r2SCAN meta-GGA predicts that a LaIrNi2(11-20) slab (R3m) (slab thickness = 8.4 Å) has a work function Φ of 3.64 eV. HSE06 hybrid DFT gives a TiSiSb(100) slab (P4/nmm) (slab thickness = 9.0 Å) a work function Φ of 4.36 eV. r²SCAN+SOC gives a CoAsS(010) slab (Pmn2_1) (slab thickness = 4.5 Å) (remark: doubtful) a work function Φ of 4.73 eV. DFT (PBEsol) gives a TaCrB4(11-20) slab (P6/mmm) (slab thickness = 7.6 Å) a work function Φ of 5.05 eV. DFT (PBEsol) predicts that a SrLaGa2(010) slab (P2_1/m) (slab thickness = 6.5 Å) has a work function Φ of 2.96 eV. DFT (PBEsol) predicts that the (101) surface of L10 AuCu (P4/mmm) (11.1 Å film) has a work function Φ of 5.07 eV. DFT (PBEsol) gives an YbGa2Al2(100) slab (I4/mmm) (slab thickness = 6.2 Å) a work function Φ of 4.29 eV. HSEsol predicts that a sheet of Pd5SnSe2 (I4/mmm) (2 layers) has a work function Φ of 5.15 eV. DFT-LDA gives the (010) surface of PtAu4Ag (Cmc21) (14.8 Å film) a work function Φ of 5.45 eV. r²SCAN+rVV10+SOC predicts that a Sc4RhInGa2(11-20) slab (R-3m) (slab thickness = 4.7 Å) has a work function Φ of 3.51 eV. DFT (PBEsol) predicts that a Ti3Co5Al2(110) slab (P4/mmm) (slab thickness = 6.2 Å) has a work function Φ of 4.55 eV. DFT (PBEsol) gives a Fe9PtPd2(0001) slab (P-3m1) (slab thickness = 19.1 Å) a work function Φ of 4.90 eV.